With r2SCAN+rVV10, from the optical spectrum, we obtain for Ho$_{4}$GaSe$_{3}$ (Pm$\bar{3}$m) a free-carrier plasma energy of 3.51 eV.

Calculations on kotulskite (PdTe) (P6$_{3}$/mmc) with r2SCAN, from the optical spectrum yield a free-carrier plasma energy of 5.77 eV.